Computed values

Q: What does ωB97M-V//ωB97X-D3(BJ) give for gaseous Hf(MeCp)2⁻ (quartet, anion of: bis(methylcyclopentadienyl)hafnium) (remark: more diffuse functions might bind the anion more)?
A: The electronic energy of the doublet relative to the quartet is 0.15 eV.

Task: estimate the r2SCAN+rVV10 result for the reaction O-H* + HfCp(NMe2)3 → O-Hf(C5H5)(NMe2)2* + HNMe2 (HfCp(NMe2)3 = (cyclopentadienyl)tris(dimethylamido)hafnium) at a full inhibitor layer of trimethoxy(propyl)silane (bound by Si(nPr)(OMe)3 + H* → SiC5H13O2* + CH4O; 2.5 per nm²), less one molecule per cell, on amorphous HfO2 with 6.7 OH per nm² (1.19 nm² cell) (remark: one patch of a glass that a learned potential made).
Answer: net Bader charge of the reacting O atom at the TS -1.33 e, net Bader charge of the reacting H atom at the TS 0.59 e, net Bader charge of the reacting Hf atom at the TS 2.40 e and net Bader charge of the reacting N atom at the TS -1.26 e

Q: What does ωB97X-D3(BJ) give for the transition state of the gas-phase ligand exchange SiH3N(CH3)2 + SiCl4 → SiH2ClN(CH3)2 + SiHCl3 (singlet path)?
A: The length of the breaking Si–H bond is 1.73 angstrom, the Si-H Mayer bond order (breaking bond) is 0.36, the length of the breaking Si–Cl bond is 2.20 angstrom, the Si-Cl Mayer bond order (breaking bond) is 0.80, the length of the forming Si–Cl bond is 2.37 angstrom and the Mayer bond index for the forming Si-Cl bond is 0.55.

Q: What does transition-state theory on optB88-vdW//r2SCAN+rVV10 give for the reaction Mo(NtBu)2(NMe2)2 → Mo(NtBu)(NMe2)2* + NtBu* (Mo(NtBu)2(NMe2)2 = bis(tert-butylimido)bis(dimethylamido)molybdenum) at a full inhibitor layer of (dimethylamino)trimethylsilane (bound by SiMe3(NMe2) → SiC5H14N* + ½ H2; 2.0 per nm²) on bare W(110) (1.48 nm² cell, gas at 10 Pa) (remark: not checked against measurements; from a constrained structure, not a true saddle; its electronic state is in doubt; the inhibitors move aside, over an unknown barrier; with estimated vibrations)?
A: The log10 k_fwd (k_fwd in s⁻¹, adsorbed reactant) at 250 °C is -46.2.

Task: estimate the rev-vdW-DF2//r2SCAN+rVV10 result for SiMe3(NHSiMe3) adsorbed on amorphous SiO2 with 2.1 OSiMe3 and 2.1 OH per nm² (adsorbed without dissociation, 0.69/nm²) (remark: not checked against measurements; one small patch, and a learned potential made the glass; the surface is metastable, as it has a lower form).
Answer: adsorption energy, defined as E(adsorbate/surface) − E(surface) − E(free adsorbate) -0.66 eV

Task: estimate the HSE06-D3(BJ)//r2SCAN+rVV10 result for the reaction N-H* + HfCl4 → N-HfCl3* + HCl at a full inhibitor layer of benzotriazole (bound by benzotriazole + NH2* → C6H4N3* + NH3; 3.4 per nm²) on amorphous Si3N4 with 4.3 NH2 and 4.3 NH per nm² (1.16 nm² cell) (remark: not checked against measurements; its edge-sharing tetrahedra may be unusually reactive; one patch of a glass that a learned potential made; the slab has a lower form).
Answer: E(separated products) − E(separated reactants) 0.37 eV

Q: What does PBEsol give for rutile TiO2 ((110) film strained 50% of the way to the lattice of MoO2, space group Imma) (remark: not checked against measurements)?
A: The lowest zone-centre optical mode frequency (24-atom cell, LO–TO splitting neglected) is 53 cm-1 and the frequency of the highest zone-center optical mode (24 atoms per cell, no LO/TO splitting) is 795 cm-1.

Q: What does PBE0-D3(BJ)//ωB97X-D3(BJ) give for the gas-phase dissociative electron attachment e⁻ + Si(nBu)Cl3 → SiCl3 + nBu⁻ (remark: not checked against measurements)?
A: The 0 K thermochemical threshold energy is 3.91 eV.

Task: estimate the B3LYP-D4/C-PCM with 12 explicit outer waters result for the neutral complex [VO2(H2PO4)(H2O)3] in water (octahedral, singlet, ligand bound by 1 phosphoryl O, protonated at phosphoryl O ×2; ligand, in any protonation state: phosphate).
Answer: mean vanadium–phosphoryl oxygen bond length 1.940 angstrom, average V–O(oxo) bond length 1.619 angstrom, average vanadium–water bond length 2.204 angstrom, number of hydrogen bonds accepted from the solute by outer-shell water molecules 6 and no. of H-bonds accepted from outer H₂O 7

Q: What does optB88-vdW//PBE0-D3(BJ) give for the gas-phase reaction SiCl3N(C(CH3)(NCH(CH3)2))(CH(CH3)2) → SiCl3N(C(CH3)(NCHCH3))(CH(CH3)2) + CH3 (remark: not checked against measurements)?
A: The reaction enthalpy Δ_rH at T = 298 K is 292.0 kJ mol⁻¹.

Q: What does r2SCAN+rVV10 on rescaled PBEsol geometries give for the step running along the [001] direction on the (110) facet of molybdenum [Im-3m] (not reconstructed, height of one monolayer) (remark: not checked against measurements; fitted to a few narrow terraces)?
A: The step-step interaction coefficient A (energy per unit length A/w², terrace width w) is -290 meV Å.

Task: estimate the r2SCAN result for Mg at the (10-11)[1-210] symmetric tilt grain boundary in hcp Ru (substituting for Ru 1.9 Å from the boundary plane, one solute atom per 0.66 nm²) (remark: this method missed its lab check).
Answer: impurity segregation energy with respect to the substitutional position in bulk Ru (negative = attractive) -0.21 eV

Q: What does r2SCAN on r2SCAN+rVV10 geometries give for a surface O atom (bonded to H and Al, and to Ge of the adsorbate; 0.1 Å below the adsorbate-free surface's top heavy atom) beside intact adsorbed GeCl4 on amorphous Al2O3 bearing 7.2 OH groups per square nanometer (0.90 nm⁻² coverage) (remark: one small patch, and a learned potential made the glass; the surface is metastable, as it has a lower form; a bond of the surface opens)?
A: The Bader atomic charge q(O) in the electronic ground state is -1.38 e and the atoms-in-molecules (AIM) charge on O with the core vacancy present and its charge counted is -0.89 e.

Task: estimate the r2SCAN+rVV10//rev-vdW-DF2 result for cyclo-C(CCH)CCHCHCH/IrAl(110) (Al/Ir termination) (remark: the same calculation in rev-vdW-DF2 missed its lab check).
Answer: formation energy (reference species: CH4(g), H2(g)) 9.13 eV

Task: estimate the r2SCAN result for a Zn atom (bonded to 4 O; 3.81 Å from the defect) at interstitial H (charge -1; as H on metal; nearest metals Ga at 1.6 Å, Ga at 2.0 Å, In at 2.6 Å, Zn at 3.5 Å and Zn at 3.5 Å) in amorphous InGaZnO4 generated with a cooling rate of 270 K/ps (remark: not checked against measurements; a learned potential made the glass; usually not the lowest form at this charge; without the cell's charged background, about 0.2 eV higher per unit of positive charge; with the core hole its sign may differ).
Answer: initial-state Zn 1s core-level binding energy shift relative to the Zn average in the defect-free film -0.19 eV and defect-induced initial-state shift in the Zn 1s binding energy of the same atom -0.32 eV

Q: What does r2SCAN+rVV10//rev-vdW-DF2 give for Si-terminated hexagonal MoSi2(10-11) covered with atomic nitrogen (surface cell area 1.07 nm²) (remark: not checked against measurements; lies above a mixture of thinner and denser layers in rev-vdW-DF2)?
A: The E_f per adsorbate at 3.7 nm⁻² (average, referenced to N2(g)) is -0.76 eV.

Q: What does HSE06 give for a Si dangling bond (backed by two Ge and one O) with P in place of the Si near the interface of HfO2/SiO2 on Si0.75Ge0.25(001) strained to Si (depth 0.4 Å in Si0.75Ge0.25, interface 4 = lower (001) Si0.75Ge0.25 face meeting SiO2) (remark: one site in one model; not checked against measurements)?
A: The passivation reaction energy (negative if exothermic) exchanging atoms with black P and Si (Fermi level at mid-gap of Si0.75Ge0.25) is -0.42 eV.

Task: estimate the HSE06 ΔSCF result for an O atom (bonded to 3 Zr at 2.04 to 2.13 Å; 5.3 Å into the amorphous ZrO2 from the interface) in a stack of amorphous SiO2 capped with amorphous ZrO2 (remark: atoms' shifts narrowly missed their lab check; one small model of the interface).
Answer: O 1s BE shift (reference: mean peak position inside the amorphous ZrO2 film) 0.28 eV

Task: estimate the LAK on r2SCAN geometries result for an O vacancy (charge +1; the missing O was bonded to 4 In; nearest metals In at 1.9 Å, In at 2.1 Å, In at 2.1 Å, In at 2.5 Å and Zn at 3.2 Å) in amorphous InGaZnO_x (In/Ga/Zn molar ratio 5/1/3) (remark: not checked against measurements; a learned potential made the glass; the structure isn't a minimum in HSE06; it may ionize in a larger cell; this form is never the stable one in HSE06).
Answer: overall ESR hyperfine broadening from In, Ga and H nuclei (standard deviation σ) 131.8 mT, rms width of the whole ESR spectrum from In, Ga and H hyperfine coupling with the dominant nucleus omitted 95.8 mT and PR_spin (fraction of cell, ≈170 atoms) 0.104

Q: What does optB88-vdW//rev-vdW-DF2 give for the reaction AlH2(iPr-amd)* → AlH(iPr-amd)* + H* on Cu(111) (iPr-amd: N,N'-diisopropylacetamidinate) (remark: the same calculation in rev-vdW-DF2 missed its lab check)?
A: The E_TS − E_IS, with the adsorbed reactant as initial state is 0.03 eV and the saddle-point energy with respect to the gaseous reactant is -1.77 eV.

Task: estimate the r2SCAN with HSE06 band edges result for a Mo atom occupying a Ga lattice site (Mo_Ga) in beta-gallium sesquioxide [C2/m] (Wyckoff letter i, multiplicity 4, bonded to 4 O, mean bond length 1.85 Å) (remark: an unsure finite-size correction; such peaks were too low in GaN).
Answer: E_em (radiative e⁻ capture, initial charge +3) 1.41 eV

Q: What does r2SCAN+rVV10 give for the band of the antisymmetric Si-C stretch of CH3 bonded to Si (mixed with the rock of CH3 bonded to Si; one mode per cell) at the reacting site after the step Si-H* + SiMe3(NMe2) → Si-SiMe3* + HNMe2 on Si(110):H with one H on every atop site (cell area 1.3 nm²) (remark: the product may have lower forms)?
A: The harmonic frequency is 688 cm-1 and the harmonic band position after H → D exchange is 547 cm-1.

Q: What does optB88-vdW//rev-vdW-DF2 give for SiN(CH3)2* on Si-terminated CoSi2(111) (remark: the same calculation in rev-vdW-DF2 missed its lab check)?
A: The ΔE_f [CH4(g)/NH3(g)/SiH4(g)/H2(g) reference] is 0.80 eV.

Q: What does ωB97X-D3(BJ) give for the reactant complex of the gas-phase reaction HfCpCl3 + Si(OCH3)(OSiH3)3 → Hf(OSi(OSiH3)3)CpCl2 + CH3Cl (singlet; second reactant: a molecular model of a methoxy group; surface modeled: silica)?
A: The Hf–Cl distance (bond broken in the reaction) is 2.48 angstrom, the Mayer bond order (MBO) of the Hf–Cl bond cleaved during the reaction is 0.92, the C–O distance (bond broken in the reaction) is 1.44 angstrom, the Mayer bond order (MBO) of the C–O bond cleaved during the reaction is 0.83, the d(Hf–O) for the bond formed by the reaction is 2.34 angstrom and the MBO(Hf–O) for the bond formed during the reaction is 0.27.